Crystal	Space group	Case	Method	Remark	Result
SnPb4GeBr12	C2/m	-	rVV10	-	ΔE_f -1.10 eV atom⁻¹
(101) Mo2WTa3 surface	P4/mmm	6.1 Å thick layer	r²SCAN	-	vacuum work function 3.85 eV
(10-11) Bi2SrO6 surface	P63/mcm	6.6 Å thick layer	rev-vdW-DF2	doubtful: it includes the strain energy of another functional's geometry	surface formation energy 1.14 J/m^2
InY4S3	I4/mmm	-	r²SCAN	-	C33 193.2 GPa; C44 33.93 GPa; Poisson's ratio (Hill) 0.243; speed of sound (longitudinal, polycrystalline) 5.356 km s⁻¹; transverse wave speed c_T in a polycrystalline solid 3.121 km s⁻¹; θ_D from the mean sound velocity 360.0 K
Cu3Au-type SnNi3	-	calcium dopant on a nickel site (Ca_Ni), with 4.17% calcium	GGA-PBEsol	-	electronic density of states near the Fermi level (within about 0.4 eV) 0.655 states/eV per atom
CuV12Ge3	Pmmm	neutral antisite copper on the vanadium sublattice (Cu_V) (site 3 of 5), 32-atom host supercell	GAM	-	electronic density of states near the Fermi level (within about 0.4 eV) 1.224 states/eV per atom
NbZrHf2N4	Pmm2	neutral antisite niobium on the zirconium sublattice (Nb_Zr), 32-atom host supercell, chemical potentials taken from the elemental phases	HSE	doubtful: it includes the strain energy of another functional's geometry	E_f 1.46 eV
SnNiPtSc	F-43m	neutral antisite nickel on the tin sublattice (Ni_Sn), 32-atom host supercell, chemical potentials taken from the elemental phases	r²SCAN	-	E_f 1.14 eV